Simulation summary

- MoHO2Br adsorbed on Mo(110): rev-vdW-DF2 (remark: some starts fell apart, so it may be short-lived) shortest bond from adsorbate Mo to surface Mo 2.41 Å, shortest bond from adsorbate Br to surface Mo 2.78 Å, shortest bond from adsorbate H to surface Mo 1.92 Å, shortest bond from adsorbate O to surface Mo 2.05 Å, Mo-Br bond length within the adsorbate 2.85 Å, Mo-H bond length within the adsorbate 1.87 Å